Simulation summary

Crystal; Case; Method; Si(OH) restoring force (t = 103.29 fs) [eV/Å]; Si(OH) restoring force (t = 130.29 fs) [eV/Å]
Si0.5Ge0.5(100) with OH on each dimer's Si and H on its Ge, alternating sides along the row; recoil ejection of Si(OH) from the surface, kick along the outward normal to the group Si(OH) as a whole, which has 2 Si-Si and 1 Si-Ge bonds to the surface and whose Si lies 2.18 Å below the highest atom, 1.22 nm² cell at 0 K, one trajectory after a recoil of 8.413 eV; r2SCAN molecular dynamics; 0.63; 0.41